Computed values

Crystal; Space group; Case; Theory; Remark; Result
an adlayer of CHC on Ru(10-15); -; 1.35 nm² cell; optB88-vdW//rev-vdW-DF2; "at best metastable in rev-vdW-DF2; a forced packing, past saturation"; mean energy of formation per adsorbate from CH4(g) and H2(g) at 11.8 per nm² 2.77 eV
rutile SnO2; -; point defect Si_Sn, neutral, 1e20 defects/cm³; r²SCAN + T-matrix and Boltzmann transport; this method missed its lab check; "mean phonon-defect scattering rate τ⁻¹ at 1.5 THz from the force-constant perturbation VK alone 0.41 ns⁻¹; mean phonon-defect scattering rate τ⁻¹ at 2 THz from the force-constant perturbation VK alone 1.3 ns⁻¹; mean phonon-defect scattering rate τ⁻¹ at 3 THz from the force-constant perturbation VK alone 11 ns⁻¹; mean phonon-defect scattering rate τ⁻¹ at 4 THz from the force-constant perturbation VK alone 43 ns⁻¹; mean phonon-defect scattering rate τ⁻¹ at 6 THz from the force-constant perturbation VK alone 57 ns⁻¹; mean phonon-defect scattering rate τ⁻¹ at 8 THz from the force-constant perturbation VK alone 110 ns⁻¹"
amorphous WO3 with 4.1 OH/nm² (model of the native oxide on W); -; reaction O-H* + Mo(C6H6)2 → O-Mo(C6H6)(C6H6·H)*, 1.46 nm² cell, gas at 10 Pa; transition-state theory on r²SCAN+rVV10; "this method missed its lab check on sticking probabilities; a lower path may exist; a spin crossing wasn't calculated; an electron probably moves on adsorption; may be too low, as electrons probably enter the slab's coarsely sampled conduction band; one patch of a glass that a learned potential made; the adsorbed molecule is an ion; the path was followed in a higher electronic state; with estimated vibrations"; "log10 of the first-order pre-exponential factor for reaction of the adsorbed species in s⁻¹ at 250 °C 12.3; log10 k_fwd (k_fwd in s⁻¹, adsorbed reactant) at 250 °C 0.3"
amorphous SiO2 with 4.1 OH per nm²; -; "HfCl4 adsorbed on a full inhibitor layer of butanoic acid (bound by nPrCOOH + OH* → C4H7O2* + H2O; 3.4 per nm²), less one molecule per cell,, 1.45 nm² cell"; transition-state theory on ωB97M-V//r²SCAN+rVV10; "not checked against measurements; one patch of a glass that a learned potential made; the slab has a lower form; with estimated vibrations"; "Ea(molecular desorption, 250 °C) in the Arrhenius rate law 2.03 eV; log10 of the rate coefficient for molecular desorption in s⁻¹ at 150 °C -6.2; log10 of the rate coefficient for molecular desorption in s⁻¹ at 250 °C -1.6; log10 of the rate coefficient for molecular desorption in s⁻¹ at 350 °C 1.6"
GaAs; F-43m, No. 216; substitutional Y solute on the Ga site at a coherent (111) twin boundary, a rotation twin, charge 0, relative to its site in the bulk; HSE06 on r²SCAN geometries (VASP); not checked against measurements; "site energy at 1.2 Å from the fault center toward the anion face (hexagonal stacking) -0.071 eV; site energy at 2.0 Å from the fault center toward the cation face (cubic stacking) -0.110 eV"
AlAs; F-43m, No. 216; glide on (111) with slip vector 1/6[11-2], in the glide set, under 2% tensile biaxial strain in the plane; DFT (r2SCAN); -; magnitude of the slip displacement vector 2.365 angstrom
wurtzite Al0.67Sc0.33N containing 2.08 at.% indium relative to total cations; -; stress-free, one quasi-random Al31Sc16InN48 cell, single domain; DFT (r2SCAN); not checked against measurements; "C11 308 GPa; C12 146 GPa; C13 131 GPa; C33 212 GPa; C44 100 GPa"
wurtzite AlN with In on 50% of the cation sites; -; stress-free, one quasi-random Al24In24N48 cell; r²SCAN+rVV10; -; "Al effective coordination number 4.0; mean bond length of aluminum atoms 1.915 angstrom; In effective coordination number 4.0; mean bond length of indium atoms 2.137 angstrom; N effective coordination number 3.6; mean bond length of nitrogen atoms 1.992 angstrom"
nitrided SiO2/4H-SiC (polar faces); -; "C atom (bonded to 1 C at 1.67 Å and 4 Si at 1.78 to 1.89 Å; 1.7 Å from the defect's centre; 1.7 Å into the 4H-SiC from the interface at the Si face (0001) of 4H-SiC) at a C dangling bond (backed by three Si, a C adatom over a second-layer C) (charge +1; at the interface at the Si face (0001) of 4H-SiC) in a stack"; HSE06 ΔSCF; "atoms' shifts narrowly missed their lab check; one small model of the interface"; C 1s core-level shift relative to the same atom in the defect-free structure 2.23 eV
splitting of adsorbed CO into carbon and oxygen adatoms on the (110) surface of molybdenum precovered with 12.5 CO per square nanometer; -; 1.12 nm² cell; r²SCAN+rVV10//rev-vdW-DF2; not checked against measurements; reaction energy at infinite separation of the adsorbed species -1.08 eV
gaseous ZrH3(SH); -; name: trihydrido(sulfanyl)zirconium; B2GP-PLYP-D3(BJ)//ωB97X-D3(BJ); not checked against measurements; "vertical ionization potential 10.39 eV; adiabatic ionisation potential (AIP) for forming the rearranged cation 8.05 eV; vertical electron affinity 0.66 eV; AEA 1.10 eV; E(neutral) − E(anion) at the anion's equilibrium geometry 1.29 eV"
H atom adsorbed on Rh(211) at a NH precoverage of 9.4 nm⁻²; -; 1.07 nm² cell; rev-vdW-DF2; -; shortest H–Rh bond length between adsorbate and surface 1.74 angstrom